DFT results

We ran AM05 on a neutral In vacancy (site 1 of 4) in In4Ga4P7As [P1] (32-atom cell, from the pure elements) (remark: doubtful: it includes the strain energy of another functional's geometry) and found that its formation energy E_f is 3.24 eV. When the trigonal Ni₂Cu₇ (101̄0) surface [P3̄1m] (11.2 Å thick film) is calculated with LDA (remark: doubtful: it includes the strain energy of another functional's geometry), the γ_surf is 2.38 J m-2. We ran PBEsol on a Bi substitutional on Sn in orthorhombic AuIn₃SnSb [Pmm2] (site fraction 1/4) (remark: doubtful) and found that its ΔE_sub is -0.01 eV. When Ca substituting for Sr (next to 12 Rh and 6 Zn) in Sr2Rh5Zn5 [Pmmm] (1 in 4) is calculated with AM05 (remark: doubtful: it includes the strain energy of another functional's geometry), the ΔE_sub is -0.02 eV. We ran GAM on Ca12Sn2SiGeO4 [Pmm2] (remark: doubtful: it includes the strain energy of another functional's geometry) and found that its heat of formation is -1.16 eV/atom. When a Sn substitutional on Mo in 2H-MoSe₂ (site fraction 1/8) is calculated with rVV10 (remark: doubtful: the moment doesn't fit the electron count, so bands are partly filled on this k-mesh), the total spin magnetic moment of the cell is 1.291 Bohr magnetons and the maximum spin magnetic moment on a single atom is 0.269 Bohr magnetons. We ran LDA on a 2D form of W₂SeTe₃ (remark: doubtful) and found that its EA is 3.68 eV. When a neutral vacant Fe site in monoclinic Fe₂CrO₅ [C2/c] (supercell of 48 atoms) is calculated with r²SCAN, the density of electronic states g(E) within roughly 0.4 eV on either side of the Fermi level is 0.406 states/eV per atom, the spin polarization near the Fermi level is -1.50 %, the total spin magnetic moment of the cell is 1.545 Bohr magnetons and the maximum spin magnetic moment on a single atom is 3.585 Bohr magnetons. We ran HSE06 on the (100) surface of Pt3Au2Cu4 [C2/m] (12.0 Å film) and found that its WF is 4.74 eV. When a Ge substitutional on B (next to 3 P and 1 Sb) in orthorhombic B₃P₂Sb [Imm2] (site fraction 1/27) is calculated with PBEsol, the ΔE_sub is 2.04 eV. When the tetragonal BaIr₂BAs (100) surface [I4mm] (7.9 Å thick film) is calculated with r²SCAN+SOC, the WF is 3.80 eV. We ran TASK on a neutral Al interstitial in triclinic LaFeAl₁₁ [P1̄] (supercell of 26 atoms) and found that its density of electronic states g(E) within roughly 0.4 eV on either side of the Fermi level is 0.393 states/eV per atom.